Computed values

A15 V3Sb by HSE06 -> lowest zone-center optical phonon frequency (negative if imaginary) -93.16 1/cm